Calculated properties

formula  space group  system  functional  remark  result
Si(100)-(2×1) with the dangling bond of each dimer atom saturated by H  -  band of the symmetric Ir-O stretch of O bonded to C and Ir (mixed with the C-C stretch of CH3 bonded to C; one mode per cell) at the reacting site after the step Si-H* + Ir(acac)3 → Si-Ir(acac)2* + Hacac, 1.2 nm² per periodic cell  rev-vdW-DF2  not checked against measurements; the product may have lower forms  infrared intensity (per cell, field normal to the surface) 0.0 km/mol
W on Ga's site near the interface of amorphous Al2O3 on β-Ga2O3(-201)  -  depth 7.0 Å in β-Ga2O3 (from interface 1)  DFT-r2SCAN  one site in one model; shallow levels aren't counted  stable charge with the Fermi level at the VBM of β-Ga2O3 3 e; stable charge with the Fermi level at the CBM of β-Ga2O3 1 e
interstitial Rh in amorphous Na2Si2O5  -  EF halfway between the valence and conduction band edges  r2SCAN+rVV10 on r2SCAN geometries  not checked against measurements; a learned potential made the glass  most stable charge state 1 e
amorphous SiO2 with 4.1 Si-CH3 per nm²  -  one impact of a neutral 15 eV Ar atom, normally incident, straight-line path 0.98 Å from one H at a height of 1.2 Å above the top and 1.54 Å from a second H at a height of 1.4 Å above the top, Ts = 0 K, depth positive into the host from its highest atom, negative above  r2SCAN molecular dynamics  the total energy wasn't well conserved; one trajectory, not a mean; a learned potential made the glass  gain in potential energy (at 49.3 fs) 5.88 eV; gain in potential energy (at 70.7 fs) 8.50 eV; gain in potential energy (at 167.8 fs) 5.83 eV; gain in potential energy (at 251.4 fs) 5.78 eV; gain in potential energy (at 341.1 fs) 4.97 eV; gain in potential energy (at 503.1 fs) 3.71 eV
diamond-cubic Ge  Fd-3m  B on Ge's site next to interstitial F, at the measured lattice, charge 0, Cs symmetry, local vibrational mode: the 4th highest of 4  DFT-r2SCAN  -  harmonic wavenumber 416 cm-1; harmonic wavenumber (¹⁰B in place of ¹¹B at the defect's B) 421 cm-1
freestanding Hf0.5Zr0.5O2 membrane with (011) faces and 8 cation layers, derived from the monoclinic P21/c polymorph  -  alternating Hf and Zr planes, 3 HCl adsorbed per 38 Å² cell on each surface  r2SCAN+rVV10  not checked against measurements; some molecules are loosely bound and turn easily; sensitive to the arrangement of H  mean bond length of Cl bound to 1 cation (at the face with the higher vacuum level) 2.41 Å; mean Bader charge of Cl bound to 1 cation (at the face with the higher vacuum level) -0.64 e; mean Bader charge of ClH bound to no cations (at the face with the higher vacuum level) -0.02 e; mean bond length of O bound to 3 cations (at the face with the higher vacuum level) 2.08 Å; mean Bader charge of O bound to 3 cations (at the face with the higher vacuum level) -1.30 e; mean bond length of OH bound to 2 cations (at the face with the higher vacuum level) 2.11 Å
monoclinic HfO2(-111) hydroxylated to 2.3 bridged and 2.3 terminal OH groups/nm²  -  C atom (in C5CrO5; bonded to O and Cr; C-O 1.15 Å, C-Cr 1.84 Å) of the adsorbed product of the step Cr(CO)6 → Cr(CO)5* + CO, areal coverage of 0.76 per square nanometer  r2SCAN ΔSCF on r2SCAN+rVV10 geometries  its lab check passed, but had no case like this; the product may have lower forms; less sure, as electrons probably drifted into a level that the hole pulls down  core-level C 1s binding energy (from the vacuum level of the adsorbate-free surface, calibrated to one measured line) 291.80 eV
Ru(0001)-(2×2) with 0.25 ML of O in hcp sites  -  intact adsorbed AlMeCl2, areal coverage of 0.99 per square nanometer  r2SCAN on r2SCAN+rVV10 geometries  -  work function with the adsorbate 4.95 eV
fluorinated α-Al2O3(0001), with 15.3 bridging F per nm²  -  surface Al atom (bonded to 2 F and 3 O; 1.1 Å below the adsorbate-free surface's top heavy atom) beside reacted CH2 (turned into CH2F (with F from the slab, on Al)), coverage 0.73 per nm²  r2SCAN on r2SCAN+rVV10 geometries  other products may be lower  Bader charge of Al (ground state) 2.51 e; Bader charge of Al (with the core hole, counting its charge) 2.85 e
reaction Cu(hfac)(cod)* → Cu(cyclo[CCH2CH2CHCHCH2CH2CH])(hfac)* + H* on Al-terminated θ-CuAl2(001) precovered with 1.6 hfac per nm²  -  1.83 nm² cell, cod: 1,5-cyclooctadiene, hfac: hexafluoroacetylacetonate  RPBE//rev-vdW-DF2  the barrier may be far too high, as the path may not begin at the reactant's lowest pose; the surface itself rearranges; the layer rearranges into a higher form than its reference, and a lower one may exist  energy of the transition state relative to the gas-phase reactant 2.62 eV
a-Al2O3 on a-InGaZn4O7  -  O atom (bonded to 3 Al at 1.77 to 1.79 Å; 1.7 Å from the defect's centre; 3.7 Å into the amorphous Al2O3 from the interface) at an O vacancy with added H (charge +3; 3.7 Å into the amorphous Al2O3 from the interface) in a stack  r2SCAN ΔSCF on HSE06 geometries  atoms' shifts narrowly missed their lab check; one small model of the interface; includes a wider rearrangement of the stack; atoms move off their sites; the passivant doesn't stay bonded at the defect; a lower structure may be missing  core-level O 1s binding-energy shift (relative to the same atom without the defect) 1.41 eV
4H-SiC  -  Sc_Si–C_i pair, 4H polytype, charge -2, spin 1/2, on the quasi-cubic site of Si, about Cs symmetry, nucleus: C with 4 Si at 1.87 to 1.90 Å, 3.04 Å from the atom with the most spin, mean of 2 alike  DD-PBE0 on HSE06 geometries  -  isotropic ¹³C hyperfine coupling a 20.7 MHz; axial ¹³C hyperfine coupling b (A∥ = a + 2b) 1.12 MHz; net spin on the atom (in its Voronoi cell) 0.013 electrons
bimolecular gas-phase exchange SiH3N(CH3)2 + TiCl4 → SiH2ClN(CH3)2 + TiHCl3  -  -  ωB97X-D3(BJ)  -  Si-Cl distance (new bond in the first product) 2.07 Å; Si-Cl Mayer bond order (new bond in the first product) 1.11; Hirshfeld charge on the Si in the first product 0.36 e; Ti-H distance (new bond in the second product) 1.65 Å; Ti-H Mayer bond order (new bond in the second product) 0.97; Hirshfeld charge on the Ti in the second product 0.44 e
W_Hf near the a-HfO2/a-SiO2 interface  -  7-coordinated site (all O) in amorphous HfO2, 0.3 Å away from interface 2  DFT-HSE06  one site in one model; the glass itself may hold the carrier; includes a wider rearrangement of the stack; not converged with the cell's size; this method missed its lab check  transition level above valence band of amorphous HfO2 (-3/-4) 5.50 eV; transition level below conduction band of amorphous HfO2 (-3/-4) 0.05 eV; transition level above valence band of amorphous SiO2 (-3/-4) 5.97 eV; transition level below conduction band of amorphous SiO2 (-3/-4) 1.50 eV
Rh(COD)(Cp)(ads) → Rh(cyclo[CH2CH2CHCHCH2CHCHCH])(Cp)(ads) + H(ads) on Rh(211)  -  cod: 1,5-cyclooctadiene  harmonic transition-state theory on r2SCAN+rVV10//rev-vdW-DF2  the same calculation in rev-vdW-DF2 missed its lab check on barriers; an adsorbate's ring lies on the surface, and has nearly left its metal; the slab's lower magnetic state isn't used  log10 of the forward rate constant in s⁻¹ (200 °C) 9.6; log10 of the forward rate constant in s⁻¹ (300 °C) 10.2; log10 of the forward rate constant in s⁻¹ (400 °C) 10.6; log10 of the backward rate constant in s⁻¹ (300 °C, per site at unit coverages) -2.4
indium zinc oxide (amorphous, 1 In per 2 Zn)  -  O atom (bonded to 1 In and 3 Zn; 2.78 Å from the defect) at an O vacancy holding two H (charge +2; as one H on metal and a hydroxyl; the missing O was bonded to 2 In and 2 Zn; nearest metals In at 2.1 Å, Zn at 2.1 Å, Zn at 2.4 Å, In at 2.8 Å and Zn at 3.0 Å)  LAK on r2SCAN geometries  such values missed their lab check; a learned potential made the glass  quadrupole coupling C_Q of ¹⁷O -1.33 MHz